{"compound": "BaZn2BiP", "space_group": "F222", "method": "MACE-MPA-0 (machine-learned potential)", "remark": "doubtful", "highest Gamma-point phonon wavenumber of the calculated cell [cm^-1]": 180.7, "mixing enthalpy with respect to I4/mmm BaZn₂Bi₂ and I4/mmm BaZn₂P₂ [meV per atom]": 77.88}
{"compound": "Zr₂N₂O", "space_group": "C2/m", "method": "MACE-MPA-0 (machine-learned potential)", "highest Gamma-point phonon wavenumber of the calculated cell [cm^-1]": 593.5}
{"compound": "LuSeH", "space_group": "P6̄m2", "method": "DFT (r2SCAN)", "highest Gamma-point phonon wavenumber of the calculated cell [cm^-1]": 1106}
{"compound": "Ta3Ag2", "space_group": "Fmmm", "method": "EAM (force field)", "remark": "doubtful: it relaxed to a cell whose proportions differ from the given one's by over 8%", "highest Gamma-point phonon wavenumber of the calculated cell [cm^-1]": 166.7}
{"compound": "Sr₂CuPdCl₈", "space_group": "Fmmm", "method": "DFT (r2SCAN)", "remark": "not the ground state", "highest Gamma-point phonon wavenumber of the calculated cell [cm^-1]": 314.5, "mixing enthalpy with respect to I4/mcm SrCuCl₄ and I4/mcm SrPdCl₄ [meV per atom]": 0.102}
{"compound": "ZnSiP₂", "space_group": "Cm", "method": "DFT (r2SCAN)", "highest Gamma-point phonon wavenumber of the calculated cell [cm^-1]": 516.5}
{"compound": "Ga₂InNSbAs", "space_group": "Cm", "method": "PET-OMAD-S (machine-learned potential)", "highest Gamma-point phonon wavenumber of the calculated cell [cm^-1]": 580.2, "mixing enthalpy with respect to Imm2 Ga₂InNSb₂ and Imm2 Ga₂InNAs₂ [meV per atom]": 10.92}
{"compound": "ordered Sr₀.₂₅Ca₀.₇₅O", "space_group": "Pm3̄m", "method": "r2SCAN+D4", "highest Gamma-point phonon wavenumber of the calculated cell [cm^-1]": 409.1, "mixing enthalpy with respect to Fm3̄m SrO and Fm3̄m CaO [meV per atom]": 45.48}
{"compound": "RbBr", "space_group": "P6₃/mmc", "method": "DFT-PBEsol", "highest Gamma-point phonon wavenumber of the calculated cell [cm^-1]": 97.19}
{"compound": "Rb2SeCl4I2", "space_group": "I4/mmm", "method": "DFT (r2SCAN)", "highest Gamma-point phonon wavenumber of the calculated cell [cm^-1]": 262.0}
{"compound": "rock-salt TiC", "space_group": "Fm-3m", "method": "SevenNet-l3i5 (machine-learned potential)", "highest Gamma-point phonon wavenumber of the calculated cell [cm^-1]": 661.3}
{"compound": "La3N2Se", "space_group": "C2/m", "method": "MACE-MPA-0 (machine-learned potential)", "highest Gamma-point phonon wavenumber of the calculated cell [cm^-1]": 307.4}
{"compound": "ordered SrAg₃Al₀.₅Ga₁.₅", "space_group": "P6̄m2", "method": "DFT-PBEsol", "highest Gamma-point phonon wavenumber of the calculated cell [cm^-1]": 278.5, "mixing enthalpy with respect to P6/mmm SrAg₃Ga₂ and P6/mmm SrAg₃Al₂ [meV per atom]": 0.824}
{"compound": "Ba2CrTaO6", "space_group": "Fm-3m", "method": "DFT (r2SCAN)", "remark": "not the ground state", "highest Gamma-point phonon wavenumber of the calculated cell [cm^-1]": 790.9, "max. atomic spin moment m_s [μB]": 2.553}
{"compound": "ordered In₀.₅Ga₀.₅SbSe", "space_group": "Pm", "method": "rVV10", "highest Gamma-point phonon wavenumber of the calculated cell [cm^-1]": 228.8, "mixing enthalpy with respect to Pm InSbSe and Pm GaSbSe [meV per atom]": 7.755}
{"compound": "Rb₂K₃NaF₆", "space_group": "C2", "method": "hybrid DFT (HSE06)", "highest Gamma-point phonon wavenumber of the calculated cell [cm^-1]": 325.8}
{"compound": "Cu₃O", "space_group": "P3̄1m", "method": "MACE-MPA-0 (machine-learned potential)", "highest Gamma-point phonon wavenumber of the calculated cell [cm^-1]": 376.7}
{"compound": "ordered Mo₀.₇₅W₀.₂₅O₃", "space_group": "Pm", "method": "HISS", "highest Gamma-point phonon wavenumber of the calculated cell [cm^-1]": 1102}
{"compound": "Cd₃S₂Te", "space_group": "I4̄m2", "method": "DFT-PBEsol", "highest Gamma-point phonon wavenumber of the calculated cell [cm^-1]": 273.9}
{"compound": "Ca3NbVO8", "space_group": "Cm", "method": "hybrid DFT (HSE06)", "highest Gamma-point phonon wavenumber of the calculated cell [cm^-1]": 934.2}
{"compound": "Ag2Au2SnSb", "space_group": "P4mm", "method": "PET-MAD-S 1.6 (machine-learned potential)", "highest Gamma-point phonon wavenumber of the calculated cell [cm^-1]": 141.2}
{"compound": "MgHfZrIn", "space_group": "P2/m", "method": "PET-OMAD-S (machine-learned potential)", "highest Gamma-point phonon wavenumber of the calculated cell [cm^-1]": 265.0, "mixing enthalpy with respect to P4/mmm MgZr₂In and P4/mmm MgHf₂In [meV per atom]": -3.254}
{"compound": "Zr₄In", "space_group": "I4/m", "method": "MACE-MPA-0 (machine-learned potential)", "highest Gamma-point phonon wavenumber of the calculated cell [cm^-1]": 130.6}
{"compound": "NiCN₂", "space_group": "R3̄m", "system": "-1.5% biaxial strain in the (0001) plane", "method": "DFT-PBEsol", "highest Gamma-point phonon wavenumber of the calculated cell [cm^-1]": 1971, "max. atomic spin moment m_s [μB]": 1.130, "total energy per atom referenced to zero strain [meV per atom]": 2.533, "average of the two in-plane principal stresses (tension taken as positive) [GPa]": -2.951}
{"compound": "CsRb3AuBr3", "space_group": "Amm2", "method": "DFT (r2SCAN)", "highest Gamma-point phonon wavenumber of the calculated cell [cm^-1]": 91.48, "mixing enthalpy with respect to Cmmm Cs₄AuBr₃ and Cmmm Rb₄AuBr₃ [meV per atom]": 3.666}
{"compound": "La₃HF₂Cl₆", "space_group": "Cm", "method": "r2SCAN+D3(BJ)", "highest Gamma-point phonon wavenumber of the calculated cell [cm^-1]": 1079, "mixing enthalpy with respect to R3m LaHCl₂ and R3m LaFCl₂ [meV per atom]": 0.085}
{"compound": "Na₂AuCoO₄", "space_group": "Cm", "system": "+1.5% biaxial strain in the (100) plane, other dimensions held", "method": "DFT (r2SCAN)", "highest Gamma-point phonon wavenumber of the calculated cell [cm^-1]": 665.7, "max. atomic spin moment m_s [μB]": 1.628, "total energy per atom referenced to zero strain [meV per atom]": 2.083, "average of the two in-plane principal stresses (tension taken as positive) [GPa]": 1.549}
{"compound": "Fr₂NaGaClF₅", "space_group": "I4mm", "method": "DFT-PBEsol", "highest Gamma-point phonon wavenumber of the calculated cell [cm^-1]": 464.5}
{"compound": "SrNiGe₃", "space_group": "Fmm2", "method": "MACE-MPA-0 (machine-learned potential)", "highest Gamma-point phonon wavenumber of the calculated cell [cm^-1]": 223.7}
{"compound": "L12 Pt3Ni", "space_group": "Pm-3m", "method": "PET-OMat-S (machine-learned potential)", "highest Gamma-point phonon wavenumber of the calculated cell [cm^-1]": 218.2}
{"compound": "SrCaLi₂HfSe₅", "space_group": "Cm", "method": "hybrid DFT (HSE06)", "highest Gamma-point phonon wavenumber of the calculated cell [cm^-1]": 413.5, "mixing enthalpy with respect to C2/m Sr₂Li₂HfSe₅ and C2/m Ca₂Li₂HfSe₅ [meV per atom]": 0.590}
{"compound": "BeCuAgSnTe₄", "space_group": "I4̄", "method": "hybrid DFT (HSE06)", "highest Gamma-point phonon wavenumber of the calculated cell [cm^-1]": 455.8, "mixing enthalpy with respect to I4̄2m BeCu₂SnTe₄ and I4̄2m BeAg₂SnTe₄ [meV per atom]": 4.412}